DFT results

With DFT-PBE, we obtain for Y3In5N8 (Cmm2) (-2.4% biaxial strain in the (001) plane) an effective mass of electrons of 0.18 m_0.
With DFT (r2SCAN), we obtain for Na<sub>3</sub>Li<sub>3</sub>Sb<sub>2</sub> (P3m1) an effective mass of electrons of 0.37 m_0.